Calculated properties

According to rev-vdW-DF2, adsorbed TiBr₄ on the silicon-terminated (111) surface of C54-phase TiSi₂ already bearing 8.8 bromine adatoms per square nanometer (1.36 nm² surface supercell) (remark: the surface itself rearranges; it may split as it lands; the layer has a lower arrangement that the search missed; the search may have missed a lower arrangement of the layer; may include a further rebuilding of the surface; the layer is metastable) has a longest Ti–Br bond in the adsorbed species of 2.34 Å.